With r2SCAN meta-GGA, we obtain for NpK2CsO4 in #12 an electron DOS effective mass of 0.89 m_0, a conduction-band effective DOS at 300 K of 2.1e+19 cm^-3, an energy of the next same-spin conduction band above the lowest conduction band of 0.21 eV, an energy distance to the bottom of the conduction band of opposite spin of 0.26 eV, an effective mass (holes) of 12 m_0 and a m*_DOS,h of 9.9 m_0. Calculations on CuAg3Na3Cl8 in #12 with r2SCAN meta-GGA yield an electron DOS effective mass of 15 m_0, a conduction-band effective DOS at 300 K of 1.4e+21 cm^-3, an energy of the next same-spin conduction band above the lowest conduction band of 2.66 eV, an effective mass (holes) of 2.5 m_0, a m*_DOS,h of 3.8 m_0 and an effective valence band density of states (300 K) of 1.9e+20 cm^-3. With r2SCAN meta-GGA, we obtain for Mg2Li3SbO6 in #12 an electron DOS effective mass of 0.55 m_0, a conduction-band effective DOS at 300 K of 1e+19 cm^-3, an energy of the next conduction band above the lowest one of 3.18 eV, an effective mass (holes) of 2.7 m_0, a m*_DOS,h of 11 m_0 and an effective valence band density of states (300 K) of 9e+20 cm^-3. With r2SCAN meta-GGA, we obtain for ZnInF5 in C2/c an electron DOS effective mass of 0.46 m_0, a conduction-band effective DOS at 300 K of 7.8e+18 cm^-3, an energy of the next conduction band above the lowest one of 3.04 eV, an effective mass (holes) of 2.4 m_0, a m*_DOS,h of 4.6 m_0 and an effective valence band density of states (300 K) of 2.5e+20 cm^-3. With r2SCAN meta-GGA, we obtain for NaRuO(AsO4) in C2/c an electron DOS effective mass of 1.3 m_0, a conduction-band effective DOS at 300 K of 3.7e+19 cm^-3, an energy of the next same-spin conduction band above the lowest conduction band of 0.06 eV, an effective mass (holes) of 7.0 m_0, a m*_DOS,h of 11 m_0 and an effective valence band density of states (300 K) of 8.9e+20 cm^-3. With r²SCAN+U, we obtain for InVMo2O8 in P-3m1 an electron DOS effective mass of 15 m_0, a conduction-band effective DOS at 300 K of 1.4e+21 cm^-3, an energy of the next same-spin conduction band above the lowest conduction band of 0.72 eV, an effective mass (holes) of 6.9 m_0, a m*_DOS,h of 11 m_0 and an effective valence band density of states (300 K) of 9.8e+20 cm^-3. With r²SCAN+rVV10, we obtain for C7H19CoN12 in P-1 an electron DOS effective mass of 13 m_0, a conduction-band effective DOS at 300 K of 1.1e+21 cm^-3, an energy of the next conduction band above the lowest one of 0.00 eV, a m*_DOS,h of 14 m_0, an effective valence band density of states (300 K) of 1.3e+21 cm^-3 and an energy separation ΔE to the next valence band of 0.04 eV. Calculations on ZrCsF5 in #123 with r2SCAN meta-GGA yield an electron DOS effective mass of 14 m_0, a conduction-band effective DOS at 300 K of 1.4e+21 cm^-3, an energy of the next conduction band above the lowest one of 0.00 eV, an effective mass (holes) of 6.5 m_0, a m*_DOS,h of 11 m_0 and an effective valence band density of states (300 K) of 9.4e+20 cm^-3. With r²SCAN+rVV10, we obtain for Np2CeNa3Te6 in #12 an electron DOS effective mass of 2.1 m_0, a conduction-band effective DOS at 300 K of 7.5e+19 cm^-3, an energy of the next same-spin conduction band above the lowest conduction band of 0.02 eV, an energy distance to the bottom of the conduction band of opposite spin of 0.35 eV, an effective mass (holes) of 6.3 m_0 and a m*_DOS,h of 3.9 m_0. With r2SCAN meta-GGA, we obtain for MgAgGe2O6 in #15 an electron DOS effective mass of 11 m_0, a conduction-band effective DOS at 300 K of 9.5e+20 cm^-3, an energy of the next same-spin conduction band above the lowest conduction band of 0.00 eV, an effective mass (holes) of 6.5 m_0, a m*_DOS,h of 11 m_0 and an effective valence band density of states (300 K) of 9.4e+20 cm^-3. With r2SCAN meta-GGA, we obtain for Pa2BiTl3O9 in #164 an electron DOS effective mass of 13 m_0, a conduction-band effective DOS at 300 K of 1.2e+21 cm^-3, an energy of the next conduction band above the lowest one of 1.18 eV, an effective mass (holes) of 0.72 m_0, a m*_DOS,h of 1.9 m_0 and an effective valence band density of states (300 K) of 6.7e+19 cm^-3. With r²SCAN+U+rVV10, we obtain for TiInCs2I6 in #12 an electron DOS effective mass of 3.8 m_0, a conduction-band effective DOS at 300 K of 1.8e+20 cm^-3, an energy of the next same-spin conduction band above the lowest conduction band of 0.16 eV, an effective mass (holes) of 0.67 m_0, a m*_DOS,h of 1.4 m_0 and an effective valence band density of states (300 K) of 4.3e+19 cm^-3. With r²SCAN+rVV10, we obtain for YK2SbSe4 in #10 an electron DOS effective mass of 0.55 m_0, a conduction-band effective DOS at 300 K of 1e+19 cm^-3, an energy of the next conduction band above the lowest one of 0.68 eV, an effective mass (holes) of 0.95 m_0, a m*_DOS,h of 3.9 m_0 and an effective valence band density of states (300 K) of 2e+20 cm^-3. With r²SCAN+rVV10, we obtain for Zn2CdPBr3 in #6 an electron DOS effective mass of 0.25 m_0, a conduction-band effective DOS at 300 K of 3.2e+18 cm^-3, an energy of the next conduction band above the lowest one of 0.85 eV, an effective mass (holes) of 0.51 m_0, a m*_DOS,h of 1.1 m_0 and an effective valence band density of states (300 K) of 3e+19 cm^-3. With r2SCAN meta-GGA, we obtain for V2RuBaO8 in #147 an electron DOS effective mass of 7.4 m_0, a conduction-band effective DOS at 300 K of 5.1e+20 cm^-3, an energy of the next same-spin conduction band above the lowest conduction band of 0.07 eV, an effective mass (holes) of 13 m_0, a m*_DOS,h of 13 m_0 and an effective valence band density of states (300 K) of 1.2e+21 cm^-3. Calculations on TlPbLaBr6 in P-31c with r²SCAN+rVV10 yield an electron DOS effective mass of 25 m_0, a conduction-band effective DOS at 300 K of 3.2e+21 cm^-3, an energy of the next conduction band above the lowest one of 0.00 eV, an effective mass (holes) of 1.0 m_0, a m*_DOS,h of 0.98 m_0 and an effective valence band density of states (300 K) of 2.5e+19 cm^-3.